First-principles data

Task: estimate the DFT-PBEsol result for a neutral Y-site vacancy (VY) in tetragonal YInAl$_{2}$N$_{4}$ (space group No. 82) (40-atom cell).
Answer: M$_{tot}$ per cell 3 Bohr magnetons and highest spin moment of any atom 0.453 Bohr magnetons

Task: estimate the DFT-PBEsol result for a neutral Si-site vacancy (VSi) in tetragonal WMn$_{2}$Si (space group No. 123) (32-atom cell) (remark: doubtful: the moment doesn't fit the electron count, so bands are partly filled on this k-mesh).
Answer: M$_{tot}$ per cell 2.982 Bohr magnetons and highest spin moment of any atom 0.313 Bohr magnetons

Q: What does DFT-HSE06 give for Ga substituting for Mo in scheelite-type BaMoO4 (space group I41/a) (25% Ga)?
A: The M$_{tot}$ per cell is 3 Bohr magnetons.

Task: estimate the r2SCAN+D3(BJ)-ATM result for Ca incorporated on the Lu sublattice (CaLu) in pyrochlore Lu$_{2}$Sn$_{2}$O$_{7}$ (1 in 8) (remark: doubtful: the moment doesn't fit the electron count, so bands are partly filled on this k-mesh).
Answer: M$_{tot}$ per cell 0.679 Bohr magnetons and highest spin moment of any atom 0.044 Bohr magnetons

Q: What does DFT (LDA) give for Mg incorporated on the Si sublattice (MgSi) in monoclinic Si$_{2}$CN$_{4}$ (space group No. 7) (1 in 8)?
A: The M$_{tot}$ per cell is 1.973 Bohr magnetons and the highest spin moment of any atom is 0.120 Bohr magnetons.

Task: estimate the LDA+U result for Mn incorporated on the Zn sublattice (MnZn) in LiNbO3-type ZnTiO$_{3}$ (25% Mn).
Answer: M$_{tot}$ per cell 5 Bohr magnetons and highest spin moment of any atom 4.043 Bohr magnetons

Q: What does HISS give for Ga incorporated on the Cu sublattice (GaCu) in a sheet of Cu$_{2}$CrSe$_{4}$ (1 in 8)?
A: The M$_{tot}$ per cell is 2 Bohr magnetons and the highest spin moment of any atom is 2.562 Bohr magnetons.

Task: estimate the MS1 result for Fe incorporated on the Al sublattice (FeAl) in 211 MAX phase Ta$_{2}$AlC (1 in 8) (remark: doubtful).
Answer: M$_{tot}$ per cell 3.138 Bohr magnetons

Q: What does HISS give for a neutral O-site vacancy (VO) (next to 1 Co and 2 Mn) in a sheet of Mn$_{2}$CoO$_{6}$ (27-atom cell) (remark: not the ground state)?
A: The M$_{tot}$ per cell is 21 Bohr magnetons and the highest spin moment of any atom is 2.819 Bohr magnetons.

Q: What does MS1 give for a neutral Zn-site vacancy (VZn) (site 2 of 2) in rhombohedral ScZn$_{2}$SbO$_{6}$ (space group No. 146) (40-atom cell)?
A: The M$_{tot}$ per cell is 2 Bohr magnetons and the highest spin moment of any atom is 0.192 Bohr magnetons.

Q: What does r2SCAN+D3(BJ) give for neutral H in an interstitial position (H$_{\mathrm{i}}$) in trigonal ordered WS$_{1.5}$Se$_{0.5}$ (space group No. 156) (24-atom cell) (remark: doubtful)?
A: The M$_{tot}$ per cell is 0.440 Bohr magnetons and the highest spin moment of any atom is 0.076 Bohr magnetons.

Q: What does DFT-PBEsol give for P substituting for O (site 1 of 3) in Mg3V2O8 (space group Cmce) (1 in 16)?
A: The M$_{tot}$ per cell is 1 Bohr magnetons and the highest spin moment of any atom is 0.353 Bohr magnetons.

Q: What does BEEF-vdW give for Lu substituting for Ba (8-fold site) in Ba3SiO5 (space group I4/mcm) (1 in 12)?
A: The M$_{tot}$ per cell is 1.002 Bohr magnetons and the highest spin moment of any atom is 0.260 Bohr magnetons.

Q: What does TASK give for S substituting for O in Li6CoO4 (space group P42/nmc) (1 in 16)?
A: The M$_{tot}$ per cell is 12 Bohr magnetons and the highest spin moment of any atom is 2.620 Bohr magnetons.

Q: What does rVV10 give for In incorporated on the S sublattice (InS) (site 1 of 3) in monoclinic HfS$_{3}$ (space group No. 11) (4.17% In) (remark: doubtful)?
A: The M$_{tot}$ per cell is 0.118 Bohr magnetons and the highest spin moment of any atom is 0.012 Bohr magnetons.

Task: estimate the DFT-PBEsol result for neutral Zn on the Cr site (ZnCr) in rhombohedral BaZnCr$_{2}$O$_{8}$ (space group No. 148) (36-atom cell).
Answer: M$_{tot}$ per cell 4 Bohr magnetons and highest spin moment of any atom 1.222 Bohr magnetons